First-principles data

1. Li2TiN2 (space group P-3m1), -1.2% [1-100] uniaxial strain: r²SCAN (remark: without LO-TO splitting) ω_max(Γ) 705 cm⁻¹
2. lithium niobate-type magnesium titanate: optB88-vdW theoretical Eg (direct) 3.493 eV; vs measured: MgTiO3 (geikielite, R-3): band gap = 3.7 eV
3. Sn4Ge3Si3 (space group R3m): r²SCAN atomic volume 27 A^3/atom
4. RbIrS2 (space group R3m), keeping the CsIrS2 lattice: r²SCAN wavenumber of the lowest-lying optical phonon at the Brillouin zone centre (negative if imaginary) 64.30 cm⁻¹